DFT results

Calculations on the gas-phase dissociative electron attachment e⁻ + HfCl3(NHMe) → HfCl2(NHMe)⁻ + Cl with B2GP-PLYP-D3(BJ)//ωB97X-D3(BJ) (remark: not checked against measurements) yield a thermochemical reaction threshold ΔE(0 K) of 4.44 eV.
With r²SCAN+rVV10, we obtain for the band of the scissor of SiH2 bonded to two Si (one mode per cell) at the reacting site after the step Si2H6(g) → Si2H5* + H* (at the two atoms of one dimer (bare Si and bare Si)) on otherwise H-covered Si(001)-2×1 (2.4 nm² cell) (remark: the product may have lower forms) a wave number (harmonic) of 915 cm-1 and a vibrational wavenumber in the harmonic approximation with hydrogen exchanged for deuterium of 662 cm-1.